compound & space group & system & functional & result \\
\hline
LiCuS & P42/mmc & - & DFT (PBEsol) & conduction-band effective mass 0.10 m_0 \\
GeHg2O4 & Fddd, no. 70 & 2D form, thickness 1 layer & HSE06@PBE & calculated E_g 4.14 eV \\